First-principles data

Calculations on Pd6 cluster on Rh(111) (lowest total energy among the structures sampled, no cluster-surface reaction) with RPBE (remark: the same calculation in r2SCAN+rVV10 missed its lab check; a larger cell may hold a lower, longer shape; this method wrongly makes the bulk metal magnetic) yield an energy per metal atom referenced to the bulk phase of the metal of 0.10 eV.
With r2SCAN on HSE06 geometries, we obtain for the iron–magnesium complex (Fe_Ga–Mg_Ga) in beta-Ga2O3 in C2/m (charge +1, spin 3/2, on the Ga site with 6 O at a mean 2.00 Å and the Ga site with 6 O at a mean 2.00 Å, about C1 symmetry, nucleus: O with 1 Fe at 1.91 Å, 2 Ga at 1.91 to 2.07 Å and 1 Mg at 2.20 Å, 1.91 Å from the atom with the most spin) (remark: the ground state is unsure; in a test radical the isotropic part was over 25% off the all-electron value) a ¹⁷O isotropic hyperfine coupling constant of -3.31 MHz and an A_dip(¹⁷O) (A∥ = A_iso + 2A_dip) of 3.19 MHz.
With DD-r2SCAN, we obtain for an interstitial platinum atom (Pt_i) in diamond cubic Si in Fd-3m (overall spin moment 1 μB when the defect charge is +1, 0 μB when it is 0) (remark: from an extrapolated curve; such values missed their lab check) a reorganisation energy λ for q = +1, starting at the q = 0 equilibrium geometry of 0.08 eV and a Huang–Rhys factor on the q = +1 potential energy surface, starting from the q = 0 structure of 3.1.
Calculations on the dissociation of adsorbed CH3CH2I into adsorbed CH3CHI and H on CH3-precovered Ru(0001) (5.9 CH3 per nm²) (cell cross-section 1.02 nm^2) with harmonic transition-state theory on RPBE//rev-vdW-DF2 (remark: an adsorbed state may be short-lived; the barrier may be too high, as the path starts above the reactants' lowest state) yield a log10 k_b (s⁻¹ per site, unit coverages) at 300 °C of 7.0.
With HSE06 ΔSCF on r2SCAN+rVV10 geometries, we obtain for a surface O atom (bonded to H and 2 Hf, and to Hf of the adsorbate; level with the adsorbate-free surface's top heavy atom) beside the adsorbed product of the step O-Hf(C5H5)(NMe2)2* + H2O → O-Hf(C5H5)(NMe2)(OH)* + HNMe2 (earlier: HfCp(NMe2)3 binds at O-H and loses NMe2 as HNMe2) on hydroxylated (001) surface of monoclinic HfO2 with 7.6 bridging OH groups per nm² (0.95 nm⁻² coverage) (remark: its lab check passed, but had no case like this; the product may have lower forms) an O 1s core-level binding energy (CLBE, from the surface's pre-adsorption vacuum level, aligned to one measured peak) of 537.39 eV and an O 1s binding energy shift relative to the substrate peak of 2.08 eV.
Calculations on the gas-phase dissociative ionization e⁻ + SiF3(hmds) → SiF2(hmds) + F⁺ + 2 e⁻ (hmds: bis(trimethylsilyl)amido) with B2GP-PLYP-D3(BJ)//ωB97X-D3(BJ) (remark: not checked against measurements) yield a thermochemical onset at 0 K of 24.36 eV.
With optB88-vdW//rev-vdW-DF2, we obtain for the reaction CoCp(CO)2* → Co(cyclo[CCHCHCHCH])(CO)2* + H* on Si-terminated CoSi2(111) precovered with 6.1 I per nm² (cell cross-section 1.49 nm^2) (remark: the same calculation in rev-vdW-DF2 missed its lab check on clean surfaces' barriers; the layer rearranges into a higher form than its reference, and a lower one may exist; the search may have missed a lower arrangement of the layer; it binds differently on the clean surface) an E_TS(covered) − E_TS(clean), both relative to the gas phase of 1.90 eV.
Calculations on an O atom (bonded to 4 In at 2.14 to 2.29 Å) in amorphous indium zinc oxide with an atomic In:Zn ratio of 5:1 (defect-free, melt-quenched sample 7) with LAK on r2SCAN geometries (remark: such values missed their lab check; a learned potential made the glass) yield an electric quadrupole coupling constant C_Q of the O-17 nucleus of -1.07 MHz.
With HSE06 on r2SCAN geometries, we obtain for an O atom (bonded to 2 In and 2 Ga; 2.39 Å from the defect) at an O vacancy holding one H (charge -1; as H on metal; the missing O was bonded to 3 In and 1 Ga; nearest metals In at 1.9 Å, Ga at 2.1 Å, In at 2.1 Å, In at 2.6 Å and In at 3.3 Å) in amorphous indium gallium oxide with an atomic In:Ga ratio of 2:1 (remark: such values missed their lab check; a learned potential made the glass; the structure isn't a minimum in HSE06; it may ionize in a larger cell; metals trap two of the electrons, and in HSE06 such forms are almost never as stable as charge +1) an electric quadrupole coupling constant C_Q of the O-17 nucleus of 1.92 MHz.
Calculations on a shorted capacitor of wurtzite Al0.67Sc0.33N (0001) between Pt(111) electrodes (8 cation planes thick, ordered alloy with zigzag chains of the rarer cation, fcc Pt strained to fit the film, abrupt single-domain model, polarized from bottom to top, with one added N atom in the top electrode, one per 55 Å², neutral cell, planes counted from the interface that the polarization points away from) with r2SCAN+rVV10 (remark: not checked against measurements) yield an average cation charge from Bader analysis in cation layer 1 of 2.23 e, an average cation charge from Bader analysis in cation layer 2 of 2.23 e, an average cation charge from Bader analysis in cation layer 3 of 2.23 e, an average cation charge from Bader analysis in cation layer 4 of 2.23 e, an average cation charge from Bader analysis in cation layer 5 of 2.23 e and an average cation charge from Bader analysis in cation layer 6 of 2.23 e.
Calculations on diffusion of the interstitial H along the coincidence interface of Si-terminated NiSi2(111) with Ti-terminated TiN(111) (surface cell ratio 7:12, misorientation 10.9°, ε1 = -2.8% and ε2 = -2.8% in TiN) with DFT-PBEsol (remark: the same calculation in r2SCAN missed its lab check; an idealized interface) yield an E_segr vs the same defect in bulk NiSi2 (<0 = bound) of -1.75 eV.
Calculations on an ordered monolayer of the phosphonic acid C7H9O3P (R-PO(OH)2 → RPO3H* + H*, R = benzyl, H* on a surface anion) on bare rutile SnO2(110) (3.11 molecules per nm², 2 per cell) with r2SCAN+rVV10 on rev-vdW-DF2 geometries (remark: this kind of calculation missed its lab check; sensitive to the slab's thickness; such changes were mostly too negative; a proton has passed between the heads, so the equation gives their average form) yield a work function shift relative to the uncoated surface, from the vacuum potential step in the absence of band bending of -1.58 eV.
Calculations on a Ga atom (bonded to 5 O; 3.95 Å from the defect) at interstitial H (charge -1; as a hydroxyl; nearest metals Ga at 2.4 Å, Zn at 2.5 Å, In at 2.6 Å, Zn at 2.8 Å and Zn at 2.8 Å) in In-Ga-Zn oxide (amorphous, 1:3:2 metal atomic ratio) with DFT-r2SCAN (remark: not checked against measurements; a learned potential made the glass; metals trap two of the electrons, and in HSE06 such forms are almost never as stable as charge +1; without the cell's charged background, about 0.2 eV higher per unit of positive charge; with the core hole its sign may differ) yield an initial-state ΔBE(Ga 1s) vs. the Ga mean in the defect-free film of 0.09 eV and a change in the atom's initial-state Ga 1s binding energy on introducing the defect of 0.08 eV.
Calculations on a C atom (in a molecule with no bond to the surface; bonded to 3 H and C; one of 3 alike) of intact adsorbed tBuNH2 on a-SiO2 functionalized with OH at 4.1 groups/nm² (0.69 nm⁻² coverage) with r2SCAN ΔSCF on r2SCAN+rVV10 geometries (remark: not checked against measurements; one small patch, and a learned potential made the glass; the surface is metastable, as it has a lower form; at best metastable, as a reacted form is lower) yield a core-level C 1s binding-energy shift (relative to C bonded to 3 H and C in gaseous tBuNH2) of -0.31 eV, an initial-state part of the C 1s shift (relative to C bonded to 3 H and C in gaseous tBuNH2) of 0.40 eV and a final-state (screening) part of the C 1s shift (relative to C bonded to 3 H and C in gaseous tBuNH2) of -0.71 eV.
With HSE06 on r2SCAN geometries, we obtain for an extra Co atom in amorphous As2Se3 (charge +1, mean over cells) (remark: the same calculation in r2SCAN missed its lab check; a learned potential made the glass; the guest binds to a flaw of the glass in some cells; an electronic state is unsure; a lower path may be missing) an E_m for migration 10 Å away from the lowest-energy site of 1.31 eV.
Calculations on zinc blende GaN co-doped with 25% Sr and 25% Ge on the cation sites (σ = 0, single SQS configuration, Ga24Sr12Ge12N48) with HSE06 on r2SCAN+rVV10 geometries (remark: not checked against measurements) yield a valence-band maximum relative to that of the wurtzite phase, aligned at the anions of 0.09 eV and a conduction band minimum relative to that of the wurtzite phase, anion-aligned of -0.10 eV.